| crystal | space group | method | total magnetic moment per atom [μ_B/atom] |
|---|---|---|---|
| Pb7Hf3O20 | P2/c | r²SCAN | 0.00 |
| Cd(NH3)2Cl2 | C2/m | r2SCAN+rVV10 | 0.00 |
| Ba27O26Te | Fm-3m | PBE0 | 0.00 |
| Si5O(PO4)6 | R-3 | r2SCAN+rVV10 | 0.00 |
| Mn2FeCo3Si2 | R3m | r²SCAN | 1.12 |
| Ba5Ir6B6 | I4/mmm | r2SCAN+rVV10 | 0.03 |
| CsYSc2Te4 | R3m | r²SCAN | 0.00 |
| Ta3Sn2B4 | Immm | r²SCAN | 0.00 |
| tavorite-type LiAl(PO4)F | - | r²SCAN | 0.00 |